DFT results

interstitial hydrogen near the interface between amorphous SiO₂ and amorphous InGaZnO₄ in model 2, d = 0.4 Å from interface 2 into a-SiO₂, bonding: 1 O (q = +1), 1 Zn (q = -1) / TASK (remark: one site in one model; its depth differs with its charge; the same calculation in HSE06 missed its lab check) / transition level above valence band of amorphous InGaZnO4 (+1/-1): 2.44 eV
CsCl-type RuSi(110) / 4 atomic planes of hcp Ru(0001) / CsCl-type RuSi(110) junction, layers bottom-up, 8:15:8 surface cells, max. strain 1.1%, close-packed directions parallel / RPBE (remark: the same calculation in r2SCAN missed its lab check; an idealized interface) / work of adhesion (between the Ru and the upper RuSi): 3.37 J/m²
Ru(dmbd)(CO)3 adsorbed on Ru(0001), dmbd: 2,3-dimethylbutadiene / RPBE//rev-vdW-DF2 (remark: the same calculation in rev-vdW-DF2 missed its lab check; a ligand is bound by another atom than usual; some starts fell apart, so it may be short-lived) / adsorption energy (negative if bound): -0.92 eV / formation energy (against Ru(s), CH4(g), H2O(g) and H2(g)): 11.27 eV
InGaZnO4 (R3m) with Sb on 11.1% of the Zn sites (1.4×10²¹ cm⁻³), crystal with Ga and Zn in separate layers, periodic array of neutral dopants, at the undoped r2SCAN lattice, no spin-orbit coupling / HSE06 on r2SCAN geometries (remark: not checked against measurements) / shift on doping of the lowest level into which the conduction band edge splits: -1.664 eV / spectral weight of the lowest level into which the conduction band edge splits: 32 % / shift on doping of the second-lowest level into which the conduction band edge splits: 0.336 eV / spectral weight of the second-lowest level into which the conduction band edge splits: 66 %
[Ti(H₃SiO₄)(OH)₂(H₂O)₃]⁺ dissolved in water, octahedral, singlet, ligand bound by 1 O, protonated at O ×3; ligand, in any protonation state: silicate / ωB97M-V/SMD//B3LYP-D4 with 12 explicit outer waters / total intrinsic atomic orbital charge on the outer waters: 0.50 e
hexagonal GaN, interstitial H paired with O at the N position, most stable geometry for each charge state / HSE06 (remark: the pair may not be bound; not checked against measurements) / transition level above the valence band top at a hydrostatic volume change of -1.5% (+2/0): 2.087 eV / transition level above the valence band top at a hydrostatic volume change of +1.5% (+2/0): 2.117 eV / transition level above the valence band top at -2% biaxial strain in the (001) plane (+2/0): 1.992 eV / transition level above the valence band top at +2% biaxial strain in the (001) plane (+2/0): 2.081 eV / transition level above the valence band top at -1% strain under uniaxial stress along [100] in the most favourable orientation (+2/0): 2.048 eV / transition level above the valence band top at +1% strain under uniaxial stress along [100] in the most favourable orientation (+2/0): 2.094 eV
removal of one hydrogen atom from an isolated RhH₂F molecule to leave RhHF / B2GP-PLYP-D3(BJ)//ωB97X-D3(BJ) (remark: not checked against measurements; a species has a lower, rearranged form) / bond dissociation energy at 0 K: 2.72 eV
Pca21-phase Hf₀.₅Zr₀.₅O₂ doped with 3.12% Al and 3.12% Ga (cation-site basis) and containing 1.56% compensating O vacancies (O-site basis), 0 GPa, Hf₁₅Zr₁₅AlGaO₆₃ quasirandom supercell, single configuration / LDA (remark: not checked against measurements) / mean optical permittivity: 5.24
amorphous TiO2 with 4.1 OH per nm², reaction O-H* + Ru(dmbd)(CO)3 → O-Ru(CO)3(dmbd·H)* (Ru(dmbd)(CO)3 = tricarbonyl(2,3-dimethylbutadiene)ruthenium), 1.46 nm² cell, gas at 10 Pa / transition-state theory on ωB97M-V//r2SCAN+rVV10 (remark: r2SCAN+rVV10 missed its lab check on sticking probabilities; a lower path may exist; its electronic state is in doubt; one patch of a glass that a learned potential made) / Arrhenius activation energy of the reaction from the adsorbed state (250 °C): 0.83 eV / log10 of the rate constant of the reaction from the adsorbed state in s⁻¹ (250 °C): 4.6 / log10 of the forward rate per site in s⁻¹, ignoring the reverse reaction (250 °C): -0.3
amorphous mixed oxide of indium, gallium and zinc in the atomic proportions 1:1:2, O atom (bonded to 1 In, 1 Ga and 2 Zn; to 1 In, 1 Ga and 1 Zn without the defect; 3.98 Å from the defect) at interstitial H (charge -1; as a hydroxyl; nearest metals Zn at 2.3 Å, Zn at 2.4 Å, In at 2.5 Å, Zn at 2.8 Å and Zn at 3.1 Å) / r²SCAN (remark: such values missed their lab check; a learned potential made the glass; metals trap two of the electrons, and in HSE06 such forms are almost never as stable as charge +1) / quadrupole coupling C_Q of ¹⁷O: 2.31 MHz / field-gradient asymmetry η: 0.46
α-cristobalite SiO₂(101) with 4.9 Q³ silanols/nm², C atom (in C10H11HfO; bonded to H, 2 C and Hf; one of 10 alike) of the adsorbed product of the step O-Hf(C5H5)2Cl* + H2O → O-Hf(C5H5)2(OH)* + HCl (earlier: HfCp2Cl2 binds at O-H and loses Cl as HCl), adsorbate coverage of 0.61 per nm² / PBEsol ΔSCF on r2SCAN+rVV10 geometries (remark: its lab check passed, but had no case like this; the product may have lower forms) / core-level C 1s binding energy (from the vacuum level of the adsorbate-free surface, calibrated to one measured line): 290.39 eV
elementary step SiBrCl* + * → SiBr* + Cl* on Mo₃Si(110) with Si termination / RPBE//rev-vdW-DF2 (remark: not checked against measurements) / reaction energy (each species adsorbed separately): 0.01 eV
an N dangling bond (backed by two Si) near the interface of Si3N4 on Si(001), 0.1 Å into the Si from interface 2, total charge 0, reaction: N-H → bare N + H in a nearby bond / RPBE + transition-state theory with a kT/h prefactor (remark: one path at one site in one model; not checked against measurements) / log10 of the zero-point-corrected forward rate per second (at 125 °C): -15.9 / log10 of the zero-point-corrected forward rate per second (at 400 °C): -3.9 / log10 of the zero-point-corrected reverse rate per second (at 125 °C): 3.8 / log10 of the zero-point-corrected reverse rate per second (at 400 °C): 7.7
amorphous In-Ga-Zn oxide (In:Ga:Zn = 5:1:6), In atom (bonded to 5 O; 3.55 Å from the defect) at an O vacancy holding two H (charge 0; as two H on metals; the missing O was bonded to 1 In, 1 Ga and 1 Zn; nearest metals Zn at 1.9 Å, Ga at 1.9 Å, In at 2.3 Å, Zn at 3.4 Å and Zn at 3.5 Å) / HSE06 on r2SCAN geometries (remark: such values missed their lab check, which had only other elements; a learned potential made the glass) / quadrupole coupling C_Q of ¹¹⁵In: 137 MHz
the first transition state in the aqueous cleavage of the Si-Si bond of SiH2(OH)-SiH3 (a cluster model of silicon) by OH⁻, 3 further explicit waters, etchant at 1 mol/L, associative path; at this point: Si-O forms / B3LYP-D4/C-PCM / Si-Si distance (bond to the leaving group): 2.341 Å / magnitude of the imaginary frequency: 56 cm-1 / Si-O distance (forming bond): 2.665 Å / angle between the forming bond and the bond to the leaving group: 72 degrees
Si₂₇C₁₈O₄₅H₅₄ supercell representing low-k OSG (SiCOH) with 2 terminal methyls per 3 Si, one Ne atom, in the limiting constriction of one cell, whose centre lies 1.88 Å from the nearest atom of the undistorted network, shortest contact 2.09 Å for Ne···H / PBE0-D3(BJ) on r2SCAN+rVV10 geometries (remark: not checked against measurements; the glass is a bond-switching model) / barrier to permeation (highest point of the easiest path through the glass, relative to the free gas): 0.27 eV / barrier to diffusion (highest point of the easiest path through the glass, relative to the lowest site): 0.34 eV
H₂SO₄-assisted Si(OH)₃-NHSiH₃ + H2O reaction (aqueous Si–N cleavage, silicon nitride cluster model), 3 extra explicit H2O, [preassociated etchant] = 1 M, associative mechanism / ωB97M-V/SMD//B3LYP-D4 (remark: this method missed its lab check; in ωB97M-V/SMD it lies below a neighboring minimum, so is no barrier from that side) / Gibbs energy of the first transition state relative to the separated reactants (Si-O forms, 25 °C): 19.6 kJ/mol
bare W(110), ordered monolayer of the thiol C12H23F3S (R-SH → RS* + ½ H2, R = 12,12,12-trifluorododecyl), 4.72 molecules per nm², 1 per cell / BEEF-vdW on rev-vdW-DF2 geometries (remark: this kind of calculation missed its lab check; such changes were mostly too negative) / change in work function on coating: -0.67 eV
amorphous Si3N4 with 4.3 NH2 and 4.3 NH per nm², etch step (*N)Si(OH)3 + H2O(g) → *NH + Si(OH)4(g) (H2O breaking the last Si-N back bond; once the site has reacted with 2 H2O), at the Si that starts bonded to O at 1.62, O at 1.64, O at 1.64 and N at 1.75 Å, whose 1.75 Å bond breaks, 1.16 nm² cell / HSE06-D3(BJ)//r2SCAN+rVV10 (remark: not checked against measurements; its edge-sharing tetrahedra may be unusually reactive; one patch of a glass that a learned potential made; one site of one small amorphous model; the surface is metastable, as it has a lower form) / reaction energy (from the separated reactants to the separated products): 0.15 eV / reaction energy (from the separated reactants to the adsorbed products, before desorption): -1.05 eV / desorption energy of the gaseous product: 1.20 eV
the reaction CH3O* → CH3* + O* on Al-terminated θ-CuAl2(001) / r2SCAN+rVV10//rev-vdW-DF2 (remark: the same calculation in rev-vdW-DF2 missed its lab check) / activation barrier from the adsorbed reactant: 1.16 eV
crystalline germanium (Fd-3m) doped to 1.4×10²¹ cm⁻³ with substitutional phosphorus (3.12 atomic percent), neutral dopants in a periodic supercell, undoped r2SCAN lattice parameters, without SOC, CBM taken at L / r²SCAN (remark: not checked against measurements) / band velocity relative to the undoped band's (corrected for the array's band folding, at the Fermi surface): 0.98 / spectral weight kept by the unfolded band (at the Fermi surface): 89 % / share of the band on P (at the Fermi surface): 7.7 % / share of the band on the replaced atom before doping (at the Fermi surface): 3.1 %
O on N's site in a stack of orthorhombic Hf0.5Zr0.5O2 between TiN(111) electrodes with 5.6 more O per nm², 1.1 Å deep in the electrode from interface 1, site with 6 Ti nearest neighbours, areal density 6.3×10¹³ cm⁻² / LAK (remark: one site in one model; not checked against measurements) / formation energy at the electrode's Fermi level (against O2 molecules and N2 molecules): -1.29 eV
IrSi [Pnma], H trapped at a vacancy of Ir / RPBE on rescaled r2SCAN geometries (remark: not checked against measurements) / log10 of the vacancies per host atom needed to trap half of the H (100 °C): -8.1 / log10 of the vacancies per host atom needed to trap half of the H (400 °C): -4.4 / log10 of the vacancies per host atom needed to trap half of the H (800 °C): -2.7
Si-terminated fluorite-type CoSi₂(111) with one S adatom per surface cell, slab cut with (Co) as the second layer, 0.77 Å beneath the top one, surface area per cell 147 Å² / PBEsol + Boltzmann transport (remark: the same calculation in r2SCAN missed its lab check on pure metals) / diffuseness 1 - p of electron scattering (share of drift momentum lost, 0 if specular): 0.582 / added resistivity times thickness per surface of a thick film: 10.82 μΩ cm nm / diffuse-scattering cross-section per defect: 36.4 Å² / rise in resistivity times thickness over the clean surface's, scaled to one defect per nm²: 6.77 μΩ cm nm